{"formula": "Na2Sb2HTe2O12F", "sg": "Imm2", "xc": "DFT (r2SCAN)", "formation energy from the elements [eV atom⁻¹]": -1.49}
{"formula": "Ti7In2Ga2B8", "sg": "P-3m1", "xc": "DFT (r2SCAN)", "average volume per atom [Å³ per atom]": 12.2}
{"formula": "NiMg4Te4", "sg": "R3m", "xc": "r2SCAN+rVV10", "ρ [g/cc]": 4.16, "E_hull (compound itself excluded from the hull) [meV per atom]": 216, "E_coh per atom [eV atom⁻¹]": 3.16}
{"formula": "SnIn4Se2S6", "sg": "Pmma", "xc": "r2SCAN+rVV10", "formation energy from the elements [eV atom⁻¹]": -0.69}
{"formula": "Mn2PbO5", "sg": "P-1", "xc": "r2SCAN+U+rVV10", "average volume per atom [Å³ per atom]": 12.9}
{"formula": "B2SO6", "sg": "C2/m", "case": "(110) surface", "xc": "r2SCAN+rVV10", "specific surface energy [J/m^2]": 0.16}
{"formula": "CdAgTi2", "sg": "P4mm", "xc": "DFT (r2SCAN)", "formation energy from the elements [eV atom⁻¹]": -0.07}
{"formula": "SnHgAg2TeS3", "sg": "Cm", "xc": "HSE06+D3", "formation energy from the elements [eV atom⁻¹]": -0.25}
{"formula": "Cu2AgO4", "sg": "C2/m", "xc": "DFT (r2SCAN)", "ρ [g/cc]": 6.14, "E_hull (compound itself excluded from the hull) [meV per atom]": 67, "E_coh per atom [eV atom⁻¹]": 3.60, "DOS at the Fermi level [per eV per atom]": 0.33}
{"formula": "MgIn8", "sg": "I4/mmm", "xc": "r2SCAN+rVV10", "weighted surface energy of the Wulff shape [J/m^2]": 0.54, "area fraction of the dominant facet family in the Wulff shape [%]": 31, "flatness of the equilibrium crystal habit": 1, "Wulff shape elongation": 1.05, "ECS sphericity": 0.96, "nanoparticle formation energy (size 5 nm) [eV atom⁻¹]": 0.080}
{"formula": "skippenite (Bi2TeSe2)", "case": "point defect V_Te (q = 0)", "xc": "r2SCAN+D4", "net magnetic moment of the vacancy supercell relative to the pristine supercell [Bohr magnetons]": 0.00}
{"formula": "Sc2B2Cl", "sg": "P63/mmc", "xc": "DFT (r2SCAN)", "bulk modulus K [GPa]": 117}
{"formula": "VSb3O6(SO4)4", "sg": "P1", "xc": "hybrid DFT (HSE06)", "computed bandgap [eV]": 3.05}
{"formula": "Cs2BaZn4Ga4Sb8O32", "sg": "P-4", "case": "face: (1 2 2)", "xc": "DFT (r2SCAN)", "remark": "with most of the surface rearranged", "{122} Wulff area fraction [%]": 16}
{"formula": "V16N17", "sg": "P1", "xc": "DFT (r2SCAN)", "formation energy from the elements [eV atom⁻¹]": -1.26}
{"formula": "IrRu2Re", "sg": "Cmcm", "xc": "DFT (r2SCAN)", "formation energy from the elements [eV atom⁻¹]": -0.19}